First-principles data

formula & system & method & remark & result \\
\hline
nitrided SiO2 on Si(001) & Si dangling bond (backed by three Si, a model of the Pb1 centre) near the interface, 0.6 Å into the Si from interface 2 & DFT-r2SCAN & one site in one model; the same calculation in HSE06 failed its lab check & trap energy E$_T$ − E$_V$ for the 0/-1 transition, referenced to the Si valence band 0.63 eV \\
Ta substituting for Ni at the Σ5 (310)[001] symmetric tilt grain boundary in CsCl-type NiAl & one solute atom per 0.78 nm² & RPBE & not checked against measurements & Rice-Wang change in cleavage work per impurity atom (negative when embrittling), impurity at its minimum-energy site on either cleaved surface 0.63 eV \\